Computed values

OFR2 gives neutral Mg on the Cu site in MgCu<sub>2</sub>In in P6<sub>3</sub>/mmc, #194 (32 atoms per supercell) a density of states within about 0.4 eV of the Fermi level of 0.281 states/eV per atom.
DFT-r2SCAN predicts that neutral La on the Al site in La<sub>2</sub>AlSi<sub>2</sub> in P4/mbm, #127 (30 atoms per supercell) has a density of states within about 0.4 eV of the Fermi level of 0.453 states/eV per atom.
DFT-HSE06 gives Ta substituting for Ti in L12 TiPd3 in Pm-3m (1 in 8) (remark: doubtful) a density of states within about 0.4 eV of the Fermi level of 0.708 states/eV per atom.
DFT-r2SCAN gives Pd<sub>14</sub>InSb in P4/mmm, #123 a density of states within about 0.4 eV of the Fermi level of 1.036 states/eV per atom.
DFT-r2SCAN predicts that Rh on the Ir site in LaCuIrGe<sub>2</sub> in I-4m2, #119 (substituted fraction x = 1/5) has a density of states within about 0.4 eV of the Fermi level of 0.610 states/eV per atom.
rMS-RPBEl predicts that vanadium on the Nb site (next to 2 Cu and 12 Nb) in Nb<sub>3</sub>Cu<sub>2</sub> in I4/mmm, #139 (substituted fraction x = 1/15) has a density of states within about 0.4 eV of the Fermi level of 0.625 states/eV per atom.
r2SCAN-L predicts that Ta<sub>3</sub>Nb<sub>2</sub>TiC<sub>6</sub> in P1, #1 has a density of states within about 0.4 eV of the Fermi level of 0.335 states/eV per atom.
r2SCAN+SOC predicts that Tl substituting for In in Ir5InAl4 in P4/mmm (1 in 4) has a density of states within about 0.4 eV of the Fermi level of 0.211 states/eV per atom.
DFT-HSE06 predicts that a neutral missing Ga atom (5-fold site) in Ca<sub>2</sub>CuGa<sub>3</sub>Al<sub>4</sub> in P-4m2, #115 (30 atoms per supercell) has a density of states within about 0.4 eV of the Fermi level of 0.274 states/eV per atom.
HSEsol predicts that Sc on the Ca site in Sr<sub>2</sub>CaAu<sub>2</sub> in P4/mbm, #127 (substituted fraction x = 1/6) has a density of states within about 0.4 eV of the Fermi level of 0.525 states/eV per atom.
DFT-HSE06 gives La<sub>3</sub>Cu in Imm2, #44 a density of states within about 0.4 eV of the Fermi level of 0.872 states/eV per atom.
DFT-PBEsol gives damiaoite (PtIn<sub>2</sub>) a density of states within about 0.4 eV of the Fermi level of 0.413 states/eV per atom.
r2SCAN+SOC gives ordered Zr<sub>0.5</sub>Ti<sub>0.5</sub>Te<sub>2</sub> in P2/m, #10 a density of states within about 0.4 eV of the Fermi level of 0.403 states/eV per atom.
r2SCAN+D3(BJ)-ATM gives CaAg<sub>6</sub>Ga<sub>4</sub> in P-6m2, #187 a density of states within about 0.4 eV of the Fermi level of 0.340 states/eV per atom.
MS0 gives a neutral missing Ni atom (next to 2 In, 6 Ni and 3 Sb) in Ni<sub>6</sub>In<sub>2</sub>BiSb in P-6m2, #187 (30 atoms per supercell) a density of states within about 0.4 eV of the Fermi level of 0.559 states/eV per atom.
DFT-r2SCAN predicts that WCo<sub>8</sub> in I4/mmm, #139 has a density of states within about 0.4 eV of the Fermi level of 1.014 states/eV per atom, a spin polarisation near the Fermi level of -38.73 % and a largest spin moment on one atom of 1.752 μB.
DFT-HSE06 gives the neutral N interstitial in RhPt<sub>2</sub>Zn<sub>4</sub> in I4/mmm, #139 (28 atoms per supercell) a density of states within about 0.4 eV of the Fermi level of 0.221 states/eV per atom.
r2SCAN+SOC gives Al on the Co site in HfCoSi in Pnma, #62 (Al doping level: 12.5%) a density of states within about 0.4 eV of the Fermi level of 0.585 states/eV per atom.
optB86b-vdW predicts that neutral Ni on the Al site (next to 2 Al, 8 Cu and 2 Ti) in TiNiCu<sub>4</sub>Al<sub>2</sub> in Pmmm, #47 (32 atoms per supercell) has a density of states within about 0.4 eV of the Fermi level of 0.636 states/eV per atom.
DFT-PBEsol gives Ta on the Hf site in ordered Hf<sub>0.5</sub>Zr<sub>1.5</sub>C in P-3m1, #164 (Ta doping level: 25%) a density of states within about 0.4 eV of the Fermi level of 0.802 states/eV per atom.
rVV10 gives a neutral missing S atom (site 4 of 8) in TaW<sub>2</sub>MoS<sub>8</sub> in Cm, #8 (24 atoms per supercell) (remark: doubtful: it relaxed to a cell whose proportions differ from the given one's by over 8%) a density of states within about 0.4 eV of the Fermi level of 0.226 states/eV per atom.
DFT-PBEsol gives a neutral missing Mg atom in Mg<sub>2</sub>AuAg in P4/mmm, #123 (32 atoms per supercell) a density of states within about 0.4 eV of the Fermi level of 0.284 states/eV per atom.
HISS gives a neutral missing Ta atom in TiTa<sub>2</sub>Nb<sub>6</sub> in C2/m, #12 (36 atoms per supercell) a density of states within about 0.4 eV of the Fermi level of 1.057 states/eV per atom.
HISS predicts that TaNi6Zn in P4/mmm has a density of states within about 0.4 eV of the Fermi level of 0.441 states/eV per atom.
DFT-r2SCAN gives a neutral missing Pd atom (5-fold site) in Ba<sub>2</sub>CaPd<sub>3</sub>Bi<sub>4</sub> in P-4m2, #115 (30 atoms per supercell) a density of states within about 0.4 eV of the Fermi level of 0.490 states/eV per atom.
vdW-DF3-opt2 gives Al on the Sn site in Ba<sub>3</sub>Rh<sub>4</sub>Sn<sub>4</sub> in I-42m, #121 (substituted fraction x = 1/12) a density of states within about 0.4 eV of the Fermi level of 0.587 states/eV per atom.
DFT-r2SCAN predicts that B substituting for C (site 4 of 4) in Hf2Ta5C7 in R-3m (14.3% B) has a density of states within about 0.4 eV of the Fermi level of 0.264 states/eV per atom.
SCAN+rVV10 predicts that Y substituting for Sc (next to 2 Hf and 10 Sc) in Sc7Hf2 in P-31m (14.3% Y) has a density of states within about 0.4 eV of the Fermi level of 1.491 states/eV per atom.
DFT-r2SCAN gives AgGaSn2 in P4/mmm a density of states within about 0.4 eV of the Fermi level of 0.373 states/eV per atom.
DFT-r2SCAN gives Cu on the Ag site in W<sub>4</sub>Ag in I4/m, #87 (substituted fraction x = 1/5) a density of states within about 0.4 eV of the Fermi level of 0.720 states/eV per atom.
DFT-PBEsol predicts that the neutral O interstitial in La<sub>2</sub>AgSi<sub>3</sub> in P-6m2, #187 (24 atoms per supercell) has a density of states within about 0.4 eV of the Fermi level of 0.522 states/eV per atom.
DFT-HSE06 predicts that Ti<sub>2</sub>Cu<sub>3</sub>Al<sub>3</sub> in Pmmm, #47 has a density of states within about 0.4 eV of the Fermi level of 0.537 states/eV per atom.